crystal	case	functional	remark	log10 of the uptake rate on Mo(110) over that on ZrO2 (250 °C)	log10 of the uptake rate on Mo(110) over that on ZrO2 (400 °C)	log10 of the uptake rate on Mo(110) over that on ZrO2 (550 °C)
uncovered Mo(110) compared with hydroxyl-covered monoclinic ZrO<sub>2</sub>(-111), bridging OH density 4.5 nm⁻²	initial uptake of MoO2Cl2 with no inhibitor, precursor pressure of 10 Pa	transition-state theory on rev-vdW-DF2//r²SCAN+rVV10 (no better than guessing on published processes)	this method missed its lab check on sticking probabilities; first steps on ideal surfaces, not a film's selectivity; this approach missed its lab check on selectivity; uptake on Mo(110) may be too high; uptake on ZrO2 may be too high	0.0	0.0	0.0